| formula | space group | system | functional | result |
|---|---|---|---|---|
| zinc silicon phosphide | R3m | (112̄0) facet, 7.6 Å film | GGA-PBEsol | mean NN distance 2.226 Å; separation of the film's two opposite outermost atomic planes 6.669 Å; minimum interatomic distance 2.144 Å |
| ScB2 | - | (11-20) film, about 8 Å thick, with Y for the outermost Sc | GGA-PBEsol | mean NN distance 1.971 Å; thickness between the outermost atoms 6.893 Å; nearest-neighbor distance between a substituted site and the rest of the film 2.625 Å |
| Li2Pt3B | P4332 | (001) surface, 8.4 Å film | GGA-PBEsol | mean NN distance 2.244 Å; separation of the film's two opposite outermost atomic planes 7.812 Å; minimum interatomic distance 2.030 Å |
| CSi3 | P3m1 | (11-20) surface, 6.7 Å film | GGA-PBEsol | mean NN distance 1.976 Å; separation of the film's two opposite outermost atomic planes 6.500 Å; minimum interatomic distance 1.821 Å |